DFT results

Calculations on alpha-Cs2CdI4 in P21/m with r2SCAN+rVV10 yield a mean net atomic charge of Cs from Bader analysis of 0.83 e, a mean net atomic charge of Cd from Bader analysis of 0.78 e and a mean net atomic charge of I from Bader analysis of -0.61 e.
Calculations on La3W2N6 in I4/mmm with r²SCAN yield a mean net atomic charge of La from Bader analysis of 1.85 e, a mean net atomic charge of W from Bader analysis of 2.08 e and a mean net atomic charge of N from Bader analysis of -1.62 e.